DFT results

## the aqueous cleavage of the Si-N bond of Si(NH2)2F-NHSiH3 (a cluster model of silicon nitride) by HF with H3O⁺, 3 further explicit waters, etchant at 1 mol/L, its parts already together, associative path
ωB97M-V/SMD//B3LYP-D4 results
remark: this method missed its lab check
Gibbs energy ΔG of the 2-fold H-transfer transition state TS4 referenced to the separate reactants at 25 °C: -90.9 kJ mol⁻¹
ΔG for forming the fourth intermediate, an adduct, from the isolated reactants at 25 °C: -147.7 kJ mol⁻¹
ΔG of TS5 (Si–N cleavage) vs. separated reactants at 25 °C: -121.0 kJ mol⁻¹
Gibbs free energy of the product complex relative to the separated reactants at 25 °C: -162.5 kJ mol⁻¹

## clean Si(001)-(2×1) apart from the reaction site, reaction AsH* → As* + H* (decomposition of an adsorbed fragment; the group's H moves to a surface Si atom that is three or more bonds from its site) bridging neighbouring atoms of two dimers in one row (Si and Si), surface supercell of 2.36 nm²
rev-vdW-DF2//r2SCAN+rVV10 results
remark: not checked against measurements; the path was followed in a higher electronic state; the reference surface relaxed to a lower form
E$_{rxn}$: -0.70 eV

## gas-phase electron-impact dissociative ionization V(O)H$_2$ + e⁻ → VH$_2$⁺ (rearranged) + O + 2e⁻
PBE0-D3(BJ)//ωB97X-D3(BJ) results
remark: not checked against measurements
thermochemical onset at 0 K: 12.77 eV

## ligand-exchange equilibrium [TaO(OH)$_3$(H$_2$O)$_2$] + NH$_2$OH ⇌ [Ta(NH$_2$O)(OH)$_4$(H$_2$O)] + H$_2$O in water, ligand, in any protonation state: hydroxylamine
r2SCAN-D4/SMD//B3LYP-D4 with 12 explicit outer waters results
remark: not checked against measurements, and ωB97M-V/SMD's mean absolute error on binding constants is 1.8 log units
log10 equilibrium constant (25 °C): 5.4

## elementary reaction Ta(CH$_3$O)(NH)* + H* → Ta(NH)* + CH$_3$OH* on ε-TaN(10-11) with N termination
optB88-vdW//rev-vdW-DF2 results
remark: the same calculation in rev-vdW-DF2 missed its lab check; only an estimate, as no saddle converged
activation energy relative to the separately adsorbed reactants: 2.69 eV

## the Σ5 (670)/(9-20)[001] asymmetric tilt grain boundary in fcc Cu
RPBE results
remark: the same calculation in r2SCAN missed its lab check
specific grain boundary energy: 0.865 J m-2

## Ge [Fd-3m], Zr on Ge's site at the coherent twin boundary on (111), charge 0, relative to its site in the bulk
r2SCAN (VASP) results
remark: not checked against measurements; a lower structure may be missing
relative energy of the site with local hexagonal stacking at a distance of 1.2 Å from the middle of the fault: -0.094 eV
site energy at 2.1 Å from the fault center (cubic stacking): -0.461 eV
site energy at 4.5 Å from the fault center (cubic stacking): -0.023 eV
site energy at 5.3 Å from the fault center (cubic stacking): -0.012 eV

## hydroxylated α-cristobalite SiO$_2$(101) surface with a single-silanol density of 4.9 OH/nm², etch step (*O)3SiF + H2O(g) → (*O)2SiF(OH) + *OH (H2O breaking the Si-O back bond), cell area 1.63 nm²
r2SCAN+rVV10 results
q$_{TS}$(Si) of the reacting atom (Bader): 3.36 e
q$_{TS}$(H) of the reacting atom (Bader): 0.66 e

## OH-terminated amorphous Al$_2$O$_3$ (7.2 OH nm⁻²), reaction O-H* + SiHCl3 → O-SiCl3* + H2, supercell area of 1.11 nm²
ωB97M-V//r2SCAN+rVV10 results
remark: r2SCAN+rVV10 missed its lab check on barriers; a higher saddle may lie on the way; one patch of a glass that a learned potential made; other bonds change too; the slab has a lower form
transition-state energy referenced to the reactants at infinite separation: -0.19 eV

## tungsten (W) [#229], P replacing W at the peak of the γ-surface path for a 1/2[1-11] displacement on (110)
PBEsol on r2SCAN geometries results
remark: not checked against measurements
segregation energy at the site closest to the fault plane (negative = bound): -1.133 eV

## hydrogenated amorphous silicon carbonitride (SiCN:H) with 39% H (modelled as Si36N22C28H54), reaction Si-CH3 + HBr → Si-Br + CH4 of one molecule with one Si-CH3 bond, at one 1.86 Å bond picked as typical, with the attacked Si bonded to 2 N and 2 C, and the leaving C to 3 H and 1 Si at angles of 110°, 111° and 112° to the bond
PBE0-D3(BJ) on r2SCAN+rVV10 geometries results
remark: not checked against measurements; the glass is a bond-switching model
insertion energy of the intact molecule from the gas phase to a site beside the bond in the empty glass: -0.33 eV

## otherwise H-passivated Si(001)-2×1 surface with Ge as the topmost atomic layer, reaction SiH2* → Si* + H2(g) (elimination from an adsorbed fragment; the group's H leaves with one of its own H atoms) bridging the two atoms of one dimer (Ge and Ge), surface supercell of 2.36 nm²
r2SCAN+rVV10 results
transition-state interatomic distance of the H–H bond made in the reaction: 0.95 angstrom
R(Si-H) in the transition-state geometry, shorter of the two bonds broken: 1.66 angstrom
R(Si-H) in the transition-state geometry, longer of the two bonds broken: 1.72 angstrom
lower bound on the TS imaginary frequency: 363 cm^-1

## BMe3 adsorbed on amorphous HfO2 with 6.7 OH per nm², intact molecule, surface coverage 0.84 nm^-2
r2SCAN+rVV10 results
remark: not checked against measurements; one small patch, and a learned potential made the glass
adsorption energy (negative if bound): -0.82 eV

## amorphous In-Ga-Zn oxide (In:Ga:Zn = 1:1:2), O atom (bonded to 1 In, 1 Ga and 2 Zn; 3.35 Å from the defect) at an O vacancy (charge 0; the missing O was bonded to 1 Ga and 3 Zn; nearest metals Ga at 1.4 Å, Zn at 1.7 Å, Zn at 2.0 Å, Zn at 2.2 Å and In at 2.9 Å)
LAK on r2SCAN geometries results
remark: such values missed their lab check; a learned potential made the glass
¹⁷O NMR quadrupolar coupling parameter C_Q: 1.62 MHz

## dissociation of adsorbed TiF$_2$ into adsorbed TiF and F on Si/Ti-terminated C54 TiSi$_2$(131) (a < b < c setting)
optB88-vdW//rev-vdW-DF2 results
remark: the same calculation in rev-vdW-DF2 missed its lab check; the saddle has no imaginary mode on a rigid slab; the surface itself rearranges
E$_{TS}$ − E$_{IS}$, with the adsorbed reactant as initial state: 1.11 eV

## a-InGaZnO$_4$ model prepared by cooling at 3 K/ps, In atom (neighbours O at 2.05, 2.06, 2.13, 2.18 and 2.30 Å; nearest metal Zn at 3.12 Å; 4.36 Å from the defect) at interstitial H (charge 0; as H on metal; nearest metals Zn at 1.8 Å, Zn at 1.9 Å, Ga at 2.5 Å, Zn at 2.8 Å and Ga at 3.2 Å)
HSE06 on r2SCAN geometries results
remark: a learned potential made the glass; the structure isn't a minimum in HSE06; this form is never the stable one in HSE06
s contribution to the local spin moment in the PAW sphere: -0.003 electrons
p component of the local spin magnetization in the PAW sphere: 0.001 electrons
on-site d spin population (PAW sphere): 0.002 electrons

## diniobium nitride (Nb$_2$N) [#162], Co diffusion via vacancies, substitutional on the Nb site, paired with V_Nb
optB86b-vdW on r2SCAN geometries results
remark: not checked against measurements
vacancy–solute binding energy, positive for attraction: 0.47 eV

## elementary step SiHCH3* → SiCH3* + H* on the Ru/Si-terminated (110) surface of RuSi in the CsCl structure type
RPBE//rev-vdW-DF2 results
E$_{TS}$ − E$_{IS}$, with the adsorbed reactant as initial state: 0.39 eV

## vapor-phase Mo(NH$_2$)$_2$ splitting into neutral Mo(NH$_2$) and NH$_2$ fragments
CCSD(T)//ωB97X-D3(BJ) results
remark: not checked against measurements; a structure keeps a stray imaginary mode
D_0: 3.69 eV

## gas-phase dissociative ionization e⁻ + CH3CF=CH2 → CH2=CF + CH3⁺ + 2 e⁻, parent molecule: 2-fluoropropene
B2GP-PLYP-D3(BJ)//ωB97X-D3(BJ) results
remark: this method's mean absolute error is over its lab check's limit
thermochemical onset at 0 K: 14.26 eV

## B2 CaCd [#221], DFT-r2SCAN optimised crystal structure
r²SCAN results
average carrier speed at the Fermi level: 9.07 ×10⁵ m/s

## bare tetragonal SrTiO3(001), TiO2-ended, surface Sr atom (bonded to 12 O; 1.8 Å below the surface's top heavy atom; one of 8 alike)
r2SCAN on r2SCAN+rVV10 geometries results
remark: the real surface's full reconstruction is left out
ground-state Bader charge of Sr: 1.62 e
Bader atomic charge q(Sr) in the core-hole final state, hole charge counted: 2.23 e

## the reaction AlCpI* → AlI* + (Cp)* on Al-terminated Al3Ta(110)
RPBE//rev-vdW-DF2 results
remark: this method puts whole depositions too far uphill; the surface itself rearranges
ΔE of reaction with adsorbates at infinite separation: 0.32 eV

## elementary step Ru(C$_2$H$_5$)(CO)* + * → Ru(C$_2$H$_5$)* + CO* on Ru(0001)
RPBE//rev-vdW-DF2 results
E$_{TS}$ − E$_{IS}$, with the adsorbed reactant as initial state: 0.26 eV

## gaseous CoMe2, name: dimethylcobalt
ωB97M-V//ωB97X-D3(BJ) results
remark: spin-contaminated; not a one-electron transition, so may not be a spectrum's first strong band
C(2p) character of the hole left by vertical ionisation: 83 %
C(2s) character of the hole left by vertical ionisation: 6 %
Co(3d) character of the hole left by vertical ionisation: 4 %
vacated-MO fraction outside the free atoms' occupied AO shells (vertical ionization): 5 %
r$_{rms}$ of the orbital vacated on vertical ionisation: 2.0 angstrom

## wurtzite BeO [P63mc], Mo on Be's site
r²SCAN results
remark: the spin is unsure
unpaired electron count at charge +4: 0.0
unpaired electron count at charge +3: 1
unpaired electron count at charge +2: 2
unpaired electron count at charge -1: 5
unpaired electron count at charge -2: 2
unpaired electron count at charge -3: 1

## gaseous RuF5, p = 10 Pa, p(N$_2$) = 100 Pa
unimolecular rate theory on CCSD(T)//PBE0-D3(BJ) results
remark: the same calculation in ωB97M-V missed its lab check on main-group rates; the vapour is mostly oligomers, which may decompose faster; faster routes may be missing
log10 of an upper bound on the summed one-step unimolecular decomposition rates via monomers in s⁻¹ at 100 °C: -21.5
log10 of an upper bound on the summed one-step unimolecular decomposition rates via monomers in s⁻¹ at 200 °C: -12.0
log10 of an upper bound on the summed one-step unimolecular decomposition rates via monomers in s⁻¹ at 300 °C: -6.2
log10 of an upper bound on the summed one-step unimolecular decomposition rates via monomers in s⁻¹ at 400 °C: -2.4
temperature at which an upper bound on the total one-step unimolecular decomposition rate by way of monomers reaches 0.01 s⁻¹: 420 °C

## wurtzite CdSe [P63mc], Ta on Cd's site, with the pure elements as reservoirs
rev-vdW-DF2 with HSE06 band edges results
remark: an unsure finite-size correction; not checked against measurements
formation energy with the Fermi level at midgap: 1.27 eV
q minimizing the formation energy E$_f$(q) at E$_F$ = E$_g$/2 above the VBM: 3 e

## bare Mo(110), MoO2Cl2 adsorbed on a full inhibitor layer of butyl(dimethylamino)dimethylsilane (bound by SiMe2(nBu)(NMe2) → SiC8H20N* + ½ H2; 2.0 per nm²), less one molecule per cell,, 1.54 nm² cell
optB88-vdW//r2SCAN+rVV10 results
remark: not checked against measurements
adsorption energy of the intact molecule, negative when bound: -4.67 eV

## an O vacancy with added Cl near the interface of amorphous Al2O3 on amorphous InGaZnO4, 0.4 Å into the amorphous Al2O3 from interface 2
HSE06 results
remark: one site in one model; not checked against measurements
energy gain on capture of a free Cl atom (positive if bound) without change of the charge state +1: 2.95 eV

## gas-phase dissociation CHF2CH2 → CH2=CF2 + H, parent molecule: 2,2-difluoroethyl radical
ωB97M-V//ωB97X-D3(BJ) results
remark: not checked against measurements
D_0: 1.48 eV

## gaseous Ru(CO)3(NH3)⁻, doublet, anion of: amminetricarbonylruthenium
ωB97X-D3(BJ) results
zero point energy (ZPE): 1.669 eV